DFT results

Neutral H at an interstitial site (H(i)) in YSc2InN in P4/mmm (30-atom supercell, referenced to the pure elements) was studied in GGA-PBEsol, where its defect formation enthalpy ΔHf equals -0.04 eV.
Within HSE06, a neutral vacancy on the Ga sublattice (V(Ga)) in SrZn3Ga in I4mm (25-atom supercell, referenced to the pure elements) (remark: doubtful: it includes the strain energy of another functional's geometry) is found to have a defect formation enthalpy ΔHf of 1.20 eV.
A neutral vacancy on the Y sublattice (V(Y)) in LaYRu2Zn in Imm2 (30-atom supercell, referenced to the pure elements) was studied in MACE-MPA-0 (machine-learned potential), where its defect formation enthalpy ΔHf equals 2.90 eV.
A neutral Hf-on-Te antisite (Hf(Te)) (next to 1 Hf and 2 Zr) in a sheet of ordered Hf0.5Zr0.5STe (36-atom supercell, referenced to the pure elements) was studied in AM05 (remark: doubtful: it includes the strain energy of another functional's geometry), where its defect formation enthalpy ΔHf equals 4.38 eV.
Within optB88-vdW, a neutral vacancy on the Se sublattice (V(Se)) (next to 5 Pb and 1 Sn) in Pb5Sn2Se7 in P-1 (28-atom supercell, referenced to the pure elements) (remark: doubtful: it includes the strain energy of another functional's geometry) is found to have a defect formation enthalpy ΔHf of 2.17 eV.
Within r²SCAN+SOC, a neutral Ca interstitial (Ca(i)) in Ca2Ir4ZnP3 in P-4m2 (30-atom supercell, referenced to the pure elements) (remark: doubtful: it includes the strain energy of another functional's geometry) is found to have a defect formation enthalpy ΔHf of 3.91 eV.
A neutral Hf vacancy in Y2HfRh2 in P4/mbm (30-atom cell, from the pure elements) was studied in AM05 (remark: doubtful: it includes the strain energy of another functional's geometry), where its defect formation enthalpy ΔHf equals 2.05 eV.
Within GGA-PBEsol, a neutral Sc-on-Rh antisite (Sc(Rh)) (14-fold site) in Sc3Rh4Cu in R-3m (32-atom supercell, referenced to the pure elements) is found to have a defect formation enthalpy ΔHf of 1.64 eV.